According to r2SCAN, LiSrYS₃ in C2/m has an incompressibility of 59 GPa.

At the r2SCAN+rVV10 level, Zr₄C₂O in C2/m shows an incompressibility of 179 GPa.

At the r2SCAN level, Mn₄Fe₃Al in Fmmm shows an incompressibility of 120 GPa.

At the r2SCAN level, Y₂Cu₂In in P4/mbm shows an incompressibility of 77 GPa.

According to r2SCAN+rVV10, PtCu₂ in I4₁/amd has an incompressibility of 208 GPa.

According to r2SCAN+rVV10, Mo2Zn9Ga3 in P-3m1 has an incompressibility of 119 GPa.

At the r2SCAN+U level, V₂SiO₄ in Fd-3m shows an incompressibility of 204 GPa.

According to r2SCAN, Sr₂Au₃In₆ in P-62m has an incompressibility of 59 GPa.

According to r2SCAN+U, CuMn6(P3O10)(P2O7)2 in P21/m has an incompressibility of 94 GPa.

According to r2SCAN, Tm₂(CN₂)₃ (thulium(III) carbodiimide) in C2/m has an incompressibility of 119 GPa.

At the r2SCAN level, Sr₁₅Ge₁₆IrO₄₈ in I-42m shows an incompressibility of 188 GPa.

At the r2SCAN+rVV10 level, Hg8Zn3MnSe12 in P1 shows an incompressibility of 57 GPa.